Simulation summary

Formula	Space group	Theory	Result	experiment
SrEuC<sub>2</sub>O<sub>6</sub>	R-3	DFT-r2SCAN	volumetric mass density 4.16 g/cm³; energy relative to competing phases 55 meV per atom; cohesive energy 6.00 eV/atom	-
ScMnH4	P4/mmm	DFT-r2SCAN	volumetric mass density 3.53 g/cm³; energy relative to competing phases 34 meV per atom; cohesive energy 3.15 eV/atom; Fermi-level density of states 0.19 per eV per atom	-
ThMgF<sub>6</sub>	Fm-3m	PBE0	volumetric mass density 4.09 g/cm³	-
Pt<sub>4</sub>Ti<sub>3</sub>As<sub>4</sub>	P-43m	DFT-r2SCAN	volumetric mass density 9.76 g/cm³; energy relative to competing phases 68 meV per atom; cohesive energy 5.20 eV/atom	-
FeNi<sub>2</sub>LiO<sub>4</sub>	P4/mmm	r²SCAN+U	volumetric mass density 5.73 g/cm³; energy relative to competing phases 60 meV per atom	-
TiSnO3	R-3	r²SCAN+U	volumetric mass density 4.41 g/cm³; energy relative to competing phases 13 meV per atom	-
Ta<sub>2</sub>LaCsO<sub>7</sub>	P4/mmm	DFT-r2SCAN	volumetric mass density 7.15 g/cm³; energy relative to competing phases 1 meV per atom; cohesive energy 6.89 eV/atom	-
CoRe<sub>2</sub>B<sub>2</sub>	Immm	DFT-r2SCAN	volumetric mass density 15.35 g/cm³; cohesive energy 6.68 eV/atom; Fermi-level density of states 0.54 per eV per atom	-
RbCuZrSe3	Cmcm	DFT-r2SCAN	volumetric mass density 5.16 g/cm³; energy relative to competing phases -86 meV per atom; cohesive energy 4.32 eV/atom	-
lambda-PrBO<sub>3</sub>	-	r²SCAN+rVV10	volumetric mass density 5.58 g/cm³; energy relative to competing phases -88 meV per atom	-
SrCoScO5	C2/c	r²SCAN+U	volumetric mass density 3.96 g/cm³; energy relative to competing phases 212 meV per atom	-
Bi2WO6	Aea2	DFT-r2SCAN	volumetric mass density 9.23 g/cm³; energy relative to competing phases -44 meV per atom; cohesive energy 5.13 eV/atom	Bi2WO6 (Pca21): density = 9.5 g/cm³